Calculated properties

Compound & System & Theory & Remark & Adsorption energy before reaction (negative if bound) [eV] & Reaction energy (from the separated reactants to the separated products) [eV] & Reaction energy (from the separated reactants to the adsorbed products, before desorption) [eV] & Desorption energy of the gaseous product [eV] \\
\hline
α-cristobalite SiO$_{2}$(101) with a single-silanol surface concentration of 4.9 × 10¹⁴ cm⁻² & reaction O-SiF3* + H2O → O-SiF2(OH)* + HF (co-reactant's ligand exchange; following O-H* + SiF4 → O-SiF3* + HF; the grafted Si is bonded to one O of the surface), 1.63 nm² cell & HSE06-D3(BJ)//r2SCAN+rVV10 with a ωB97M-V cluster correction & not checked against measurements & -0.74 & 0.13 & -0.50 & 0.63 \\